DFT results

a-As2Se3, reaction As-As + HF → As-F + H-As of one molecule with one As-As bond, at one 2.52 Å bond picked as typical, with the attacked As bonded to 2 Se and 1 As, and the leaving As to 2 Se and 1 As at angles of 93° and 106° to the bond by r2SCAN+rVV10 (remark: a learned potential made the glass) => zero-point energy correction to the pre-reaction complex energy (relative to the free gas and the empty glass) 0.04 eV, ZPE correction to the reaction energy (from the gas-phase molecule and pristine glass) 0.00 eV
amorphous SiBCN with 8% H (modelled as Si28B24N54C8H10), reaction B-N + CH3OH → B-OCH3 + H-N of one molecule with one B-N bond, at one 1.43 Å bond picked as typical, with the attacked B bonded to 2 N and 1 C, and the leaving N to 2 B and 1 Si at angles of 107° and 120° to the bond by r2SCAN+rVV10 (remark: the glass is a bond-switching model; this glass's gap and easiest reactions may be those of defects) => zero-point energy correction to the pre-reaction complex energy (relative to the free gas and the empty glass) 0.04 eV
OSG network (SiCOH) of composition Si30C10O55H30 with a third as many CH3 groups as silicon atoms, reaction Si-CH3 + H2S → Si-SH + CH4 of one molecule with one Si-CH3 bond, at one 1.84 Å bond picked for a low transition state, with the attacked Si bonded to 3 O and 1 C, and the leaving C to 3 H and 1 Si at angles of 109°, 111° and 112° to the bond by r2SCAN+rVV10 (remark: the glass is a bond-switching model) => zero-point energy correction to the pre-reaction complex energy (relative to the free gas and the empty glass) 0.04 eV, ΔZPE‡ relative to the separated gas molecule and glass host 0.00 eV, ZPE-corrected minus uncorrected reaction energy (relative to the free gas and the empty glass, by-product released to the gas phase) 0.07 eV